Crystal  System  Theory  Remark  Shortest Hf-C bond distance [Å]  Length of the longest hafnium–carbon bond [Å]  Minimum adsorbate–substrate bond length d(Hf–O) [Å]  Longest Hf–O(surf) bond length [Å]  Vertical distance above the highest heavy atom of the adsorbate-free surface [Å]
amorphous SiO2 with 4.1 OH per nm²  Hf atom (in C12H14Hf; bonded to 10 C, and to 2 O of the surface) of the adsorbed product of the step O-H* + O-Hf(MeCp)2(OMe)* → (O)2Hf(MeCp)2* + MeOH (earlier: Hf(MeCp)2Me(OMe) binds at O-H and loses Me as CH4), coverage 0.69 per nm²  r2SCAN+rVV10  one small patch, and a learned potential made the glass; the surface is metastable, as it has a lower form; the product may have lower forms  2.48  2.57  2.01  2.04  0.5